DFT results

magnesium zinc telluride (MgZnTe2) in Pm / DFT (PBEsol) (remark: doubtful: it includes the strain energy of another functional's geometry) / energy relative to the Cm order with 58% unlike pairs 4.352 meV/atom
cesium rubidium oxide (Cs3Rb5O4) in R3m / r2SCAN meta-GGA (remark: doubtful: it includes the strain energy of another functional's geometry) / energy relative to the Cm order with 58% unlike pairs -0.622 meV/atom
Hf4S5Se3 in P3m1 / PBE+D3(BJ) / energy relative to the Cm order with 58% unlike pairs -1.339 meV/atom
S3Se5Sn4 in Cm, Cm ordering, 50% unlike pairs / PBE+D3(BJ) / energy relative to the Cm order with 58% unlike pairs -0.636 meV/atom
cadmium zinc oxide (CdZnO2) in Cm, P1 ordering, 54% unlike pairs / HSE06+D3(BJ) (remark: doubtful: it includes the strain energy of another functional's geometry) / energy relative to the Cm order with 58% unlike pairs 5.816 meV/atom